First-principles data

[r2SCAN] orthorhombic PdP₂ (#62): computed band gap = 0.0 eV [expt.: PdP2 (C2/c): band gap = 0.65 eV]